DFT results

1. ordered K0.5Li0.5NpCl4 (space group No. 2): r²SCAN+U ⟨V_Bader⟩(K) 21.1 Å^3, ⟨V_Bader⟩(Li) 4.2 Å^3, ⟨V_Bader⟩(Np) 21.6 Å^3, ⟨V_Bader⟩(Cl) 36.0 Å^3
2. Ti5MnSn3 (space group P63/mcm): r²SCAN ⟨V_Bader⟩(Ti) 12.2 Å^3, ⟨V_Bader⟩(Mn) 17.5 Å^3, ⟨V_Bader⟩(Sn) 27.4 Å^3
3. C12H16Br2CuN8 (space group No. 15): r²SCAN+rVV10 ⟨V_Bader⟩(Cu) 11.5 Å^3, ⟨V_Bader⟩(C) 10.2 Å^3, ⟨V_Bader⟩(N) 13.7 Å^3, ⟨V_Bader⟩(H) 5.1 Å^3, ⟨V_Bader⟩(Br) 39.4 Å^3
4. Au3AgSr2Sb4 (space group No. 115): r²SCAN+rVV10 ⟨V_Bader⟩(Sr) 20.5 Å^3, ⟨V_Bader⟩(Ag) 21.5 Å^3, ⟨V_Bader⟩(Au) 27.1 Å^3, ⟨V_Bader⟩(Sb) 27.7 Å^3
5. V2MnIr2CuGa2 (space group P-4m2): r²SCAN ⟨V_Bader⟩(V) 9.7 Å^3, ⟨V_Bader⟩(Mn) 11.3 Å^3, ⟨V_Bader⟩(Ir) 20.6 Å^3, ⟨V_Bader⟩(Cu) 11.8 Å^3, ⟨V_Bader⟩(Ga) 11.9 Å^3
6. Cs2PtHg (space group P-3m1): r²SCAN ⟨V_Bader⟩(Cs) 42.6 Å^3, ⟨V_Bader⟩(Pt) 38.0 Å^3, ⟨V_Bader⟩(Hg) 40.5 Å^3
7. CdIn2NpCl8 (space group P2/m): r²SCAN+U ⟨V_Bader⟩(Cd) 17.6 Å^3, ⟨V_Bader⟩(In) 31.0 Å^3, ⟨V_Bader⟩(Np) 18.6 Å^3, ⟨V_Bader⟩(Cl) 34.2 Å^3
8. KEuC2O6 (space group No. 15): r²SCAN ⟨V_Bader⟩(K) 19.2 Å^3, ⟨V_Bader⟩(Eu) 15.0 Å^3, ⟨V_Bader⟩(C) 3.2 Å^3, ⟨V_Bader⟩(O) 15.7 Å^3
9. Bi3Pd4Sr2Sb (space group No. 115): r²SCAN+rVV10 ⟨V_Bader⟩(Sr) 20.4 Å^3, ⟨V_Bader⟩(Pd) 23.4 Å^3, ⟨V_Bader⟩(Bi) 28.3 Å^3, ⟨V_Bader⟩(Sb) 27.6 Å^3
10. NdRbTe4 (space group No. 125): r²SCAN+rVV10 ⟨V_Bader⟩(Rb) 29.8 Å^3, ⟨V_Bader⟩(Nd) 20.9 Å^3, ⟨V_Bader⟩(Te) 41.7 Å^3
11. InZnCuTi (space group No. 47): r²SCAN ⟨V_Bader⟩(Ti) 11.6 Å^3, ⟨V_Bader⟩(Cu) 16.1 Å^3, ⟨V_Bader⟩(Zn) 16.2 Å^3, ⟨V_Bader⟩(In) 20.0 Å^3
12. suanite (Mg2B2O5): r²SCAN ⟨V_Bader⟩(Mg) 4.7 Å^3, ⟨V_Bader⟩(B) 1.5 Å^3, ⟨V_Bader⟩(O) 14.7 Å^3
13. GaAg3Mg6 (space group No. 11): r²SCAN ⟨V_Bader⟩(Mg) 7.3 Å^3, ⟨V_Bader⟩(Ag) 35.3 Å^3, ⟨V_Bader⟩(Ga) 38.2 Å^3
14. Np2RhRbS4 (space group No. 63): r²SCAN ⟨V_Bader⟩(Rb) 25.4 Å^3, ⟨V_Bader⟩(Rh) 19.2 Å^3, ⟨V_Bader⟩(Np) 20.3 Å^3, ⟨V_Bader⟩(S) 26.7 Å^3
15. NpMnKTe3 (space group No. 11): r²SCAN+rVV10 ⟨V_Bader⟩(K) 22.5 Å^3, ⟨V_Bader⟩(Mn) 15.9 Å^3, ⟨V_Bader⟩(Np) 23.6 Å^3, ⟨V_Bader⟩(Te) 47.9 Å^3
16. La8CoAu2 (space group C2/m): r²SCAN ⟨V_Bader⟩(La) 32.9 Å^3, ⟨V_Bader⟩(Co) 25.5 Å^3, ⟨V_Bader⟩(Au) 35.0 Å^3